Compound; Case; Functional; Remark; Energy of the molecule beside the bond before it reacts (relative to the free gas and the empty glass) [eV]
amorphous Si36F8O68 representing fluorosilicate glass (SiOF) with 7 at.% F; reaction Si-F + H2 → Si-H + HF of one molecule with one Si-F bond, at one 1.59 Å bond picked for a low transition state, with the attacked Si bonded to F at 1.59, O at 1.60, O at 1.60 and O at 1.62 Å, and the leaving F to 1 Si; PBE0-D3(BJ) on r2SCAN+rVV10 geometries; "not checked against measurements; the glass is a bond-switching model"; -0.14
organosilicate glass (SiCOH) with one methyl group to each Si (modelled as Si22C22O33H66); reaction Si-CH3 + H2O → Si-OH + CH4 of one molecule with one Si-CH3 bond, at one 1.84 Å bond picked as typical, with the attacked Si bonded to 3 O and 1 C, and the leaving C to 3 H and 1 Si at angles of 109°, 112° and 112° to the bond; r2SCAN on r2SCAN+rVV10 geometries; "not checked against measurements; the glass is a bond-switching model"; -0.14
hydrogenated amorphous silicon-carbon alloy (a-SiC:H) with 42 at.% H (model composition Si40C44H60); reaction Si-CH3 + NH3 → Si-NH2 + CH4 of one molecule with one Si-CH3 bond, at one 1.89 Å bond picked as typical, with the attacked Si bonded to 4 C, and the leaving C to 3 H and 1 Si at angles of 111°, 111° and 112° to the bond; PBE0-D3(BJ) on r2SCAN+rVV10 geometries; "not checked against measurements; the glass is a bond-switching model"; 0.39
amorphous SiO2; reaction Si-O + HBr → Si-Br + H-O of one molecule with one Si-O bond, at one 1.62 Å bond picked as typical, with the attacked Si bonded to 4 O, and the leaving O to 2 Si at an angle of 128° to the bond; r2SCAN on r2SCAN+rVV10 geometries; "not checked against measurements; a learned potential made the glass"; 0.98